Calculations on Ta2GeTe in Imm2, orthorhombic ((010) in-plane biaxial strain of -1.5%) with DFT-PBE yield a volume of 19.5 Å³ per atom.
With DFT-PBE, we obtain for bismuth orthotantalate in Cmc21, orthorhombic (uniaxial [100] strain of -0.75%) a lattice constant a of 3.914 Å, a lattice constant b of 15.56 Å, a lattice constant c of 5.720 Å, a density of 8.652 g/cm³, a mean distance to the nearest neighbour of 2.038 Å and a shortest distance from O to its first shell of neighbours of 1.890 Å. When unstrained BiTaO4 (phase not stated) is measured, the density is 9.149 g/cm³ (from XRD lattice parameters).
With DFT (LDA), we obtain for SnSi5C6 in P3m1 (+3% uniaxial strain along [11-20]) a hole mass (harmonic mean over directions) of 0.614 m_e, an energy relative to the unstrained cell of 12.19 meV/atom and a uniaxial stress, positive in tension of 11.48 GPa.
Calculations on Mn2Zr Laves phase (ISPIN = 1) with DFT-PBEsol yield a density of states within about 0.4 eV of the Fermi level of 1.396 states/eV per atom and an energy relative to the ferromagnetic start of 2.59 meV per Mn atom.
With DFT-PBEsol, we obtain for In4GaP4As in Cm (+1% biaxial strain in the (001) plane) a calculated band gap of 0.38 eV.
Calculations on Na3BrI2 in P4/mmm, tetragonal with DFT (LDA) yield an energy of formation of -1.52 eV per atom.
Calculations on InAlSb2 in P3m1 (+1% uniaxial strain along [11-20]) with DFT (LDA) (remark: without LO-TO splitting) yield a top optical phonon of 311 cm⁻¹.
Calculations on CuAl in R-3m, rhombohedral ((10-10) in-plane biaxial strain of +2.4%) with DFT-PBE yield a density of states within about 0.2 eV of the Fermi level of 0.328 states/eV per atom, an energy relative to the unstrained cell of 7.324 meV/atom and a mean in-plane stress, positive in tension of 3.757 GPa.